formula	symmetry	method	electron effective mass m* [m_e]
Al2La4O9	P21/c	DFT-r2SCAN	0.66
Sm3TaO7	Cmcm	DFT-r2SCAN	2.00
Ca2BaSb2	P-3m1	r²SCAN+rVV10	0.56
Sn2ZnBeAs4	I-42m	DFT-r2SCAN	0.14
USe2Br2	P-1	r²SCAN+rVV10	31.00
AgLi2Br3	Imm2	r²SCAN+rVV10	0.40
Bi2Ca4O9	P21/c	DFT-r2SCAN	0.90
Cu2La2CaO6	I4/mmm	DFT-r2SCAN	1.30
GeV3O9	Cc	r²SCAN+U	1.70
Fr3Hg2Cl2F5	I4/mmm	r²SCAN+rVV10	0.45
ordered Rb0.375K0.625H	R-3m	DFT-r2SCAN	0.55
BaCa2OsO8	P-1	DFT-r2SCAN	1.00